Task: estimate the r²SCAN result for Cu<sub>2</sub>Te<sub>2</sub>S in C2/m.
Answer: density of states N(E) averaged over approximately E<sub>F</sub> ± 0.2 eV 0.431 states/eV per atom

Q: What does DFT-LDA give for CrW<sub>3</sub>Sb<sub>8</sub> in P422 (remark: not the ground state; doubtful: it includes the strain energy of another functional's geometry)?
A: The formation enthalpy is 0.3 eV per atom.